Calculated properties

Within TASK on r2SCAN+rVV10 geometries, 2H-WSe2 (P63/mmc) with 12.5% of the W atoms replaced by Ti (2.0×10²¹ cm⁻³) (non-SOC calculation, bulk layered phase, ordered array of charge-neutral dopants, undoped lattice constants from r2SCAN+rVV10) (remark: not checked against measurements; its carriers are neither clearly free nor bound) is found to have a calculated eigenvalue gap between occupied and empty bands of the doped system on the k-mesh used of 0.117 eV.